Computed values

At the GGA-PBEsol level, RbK2TaO8 (space group I-4) shows a ΔE_f of -1.5 eV per atom.
At the GGA-PBEsol level, a monoclinic Pb2P2S7(001) slab (space group C2) (7.3 Å film) shows an E_vac − E_CBM of 3.8 eV.
According to GGA-PBEsol, cubic germanium nitride (Ge3N4) (space group I-43d) has a unit cell dimension a of 6.811 Å.
According to revPBE, LiAg (space group I41/amd) (remark: doubtful: it includes the strain energy of another functional's geometry) has a ΔE_f of -0.2 eV per atom.
At the MACE-MPA-0+D3(BJ) (machine-learned potential) level, the (100) surface of GeSiO4 (space group P-421m) (6.5 Å film) shows a surface energy per unit area of 1.4 J m-2.
According to GGA-PBEsol, a double perovskite strontium magnesium tungstate(100) slab (space group I4/m) (11.1 Å film) has an average nearest-neighbor distance ⟨d_NN⟩ of 2.004 Å, a distance between the top and bottom atomic planes of the slab of 10.62 Å and a minimum nearest-neighbour distance of 1.809 Å.
At the GGA-PBEsol level, a hexagonal InGaO3(10-10) slab (space group P6_3/mmc) (8.6 Å film) shows a surface energy per unit area of 1.0 J m-2.
At the PET-OMat-S (machine-learned potential) level, monoclinic CoMoGe2 (space group P2_1) shows a bulk modulus B of 158 GPa.
At the GGA-PBEsol level, monoclinic YInSi2O7 (space group C2) (remark: doubtful: it includes the strain energy of another functional's geometry) shows an In2Si2O7–Y2Si2O7 mixing energy (C2/m endmembers as reference) of 3.200 meV/atom.
According to PET-OMAD-S (machine-learned potential), an orthorhombic ZrPtSi2(100) slab (space group Pmn2_1) (4.1 Å film) has a surface energy per unit area of 1.4 J m-2.
According to WC, the (100) surface of Mn2Fe3 (space group C2/m) (10.4 Å film) (remark: doubtful: it includes the strain energy of another functional's geometry) has a surface energy per unit area of 3.6 J m-2.
At the PBE0@PBE level, an alpha-sodium disulfide(10-10) slab (space group P-62m) (4.4 Å film) shows a calculated minimum direct energy gap of 3.076 eV.
According to r²SCAN, a neutral chromium-on-molybdenum antisite (CrMo) (site 1 of 2) in hexagonal Mo3CrN4 (space group P-6m2) (32-atom cell, from the pure elements) (remark: doubtful) has a formation energy E_f of 0.2 eV.
According to GFN1-xTB (tight binding), cubic ordered GaAs0.25P0.75 (space group P-43m) has a volume of 23 Å³/atom.
At the GGA-PBE level, trigonal ordered Al1.5Ga0.5NP (space group P3m1) (remark: doubtful: it includes the strain energy of another functional's geometry) shows an Al2NP–Ga2NP mixing energy (P3m1 endmembers as reference) of 27.91 meV/atom.
According to r²SCAN, monoclinic ordered In0.6Ga0.2Al0.2P0.4As0.6 (space group Cm) has an effective mass of electrons of 0.07 m_0.
According to HSE06, Ge2NbTiO8 (space group C222) has a largest on-site spin moment of 0.578 μB.
According to PBE+D3(BJ), a 2D sheet of trigonal ordered SbCl1.5I1.5 (space group P31m) (1 layer) has a cleavage energy of 0.2 J m-2.
At the RPBE level, RbHInBP2O9 (space group P-1) (remark: doubtful: it includes the strain energy of another functional's geometry) shows a ΔE_f of -2.0 eV per atom.
According to GGA-PBE, a tetragonal ordered CsBr0.5I0.5(110) slab (space group P4/mmm) (6.2 Å film) has an E_vac − E_CBM of 1.4 eV.
According to GGA-PBEsol, a tetragonal TaNb2C3(001) slab (space group I4/mmm) (13.4 Å film) has an average nearest-neighbor distance ⟨d_NN⟩ of 2.164 Å, a distance between the top and bottom atomic planes of the slab of 11.18 Å and a minimum nearest-neighbour distance of 2.065 Å.
According to GGA-PBEsol, an orthorhombic LaScAl2O6(100) slab (space group Imm2) (5.3 Å film) (remark: doubtful: the cells may differ in a second way, such as a distortion that only some of them made, so their differences needn't come from the stated change) has a surface energy per unit area of 1.2 J m-2.
At the GGA-PBEsol level, a Heusler MnAu2Al(110) slab (8.9 Å film) shows a work function of 4.7 eV.
At the GGA-PBEsol level, monoclinic ordered Mg0.25Zn0.75S0.75Se0.125Te0.125 (space group Cm) shows a calculated band gap of 0.6 eV.